Calculated properties

ScCuIn (P-62m)
functional: DFT-PBEsol
density of states within about 0.2 eV of the Fermi level: 0.408 states/eV per atom